1. the gas-phase dissociative electron attachment e⁻ + SiF3(OPh) → SiF2(OPh) + F⁻: r2SCAN-D4//ωB97X-D3(BJ) (remark: not checked against measurements) thermodynamic threshold energy at 0 K 3.56 eV